Within r²SCAN+rVV10, an unsupported 12-cation-layer (001) slab cleaved from ferroelectric o-HfO2 (Pca21) (polarized along c, with F⁻ adsorbates on the positive surface and fluorine substituted for oxygen on the negative, each at a coverage of 1 per 26 Å²) (remark: not checked against measurements) is found to have a mean bond length of O bound to 4 cations (at the polarization's positive face) of 2.18 Å and a mean Bader charge of O bound to 4 cations (at the polarization's positive face) of -1.35 e.
a free-standing (111) film of 5 cation layers cut from polar orthorhombic (Pca21) ZrO2 (polar axis c, with 2 × (O replaced by 2 F) on each face per 46 Å² cell) was studied in r²SCAN+rVV10 (remark: not checked against measurements; it may have no barrier to the lower form; only metastable), where its mean bond length of O bound to 4 cations (at the polarization's negative face) equals 2.20 Å and its mean Bader charge of O bound to 4 cations (at the polarization's negative face) equals -1.36 e.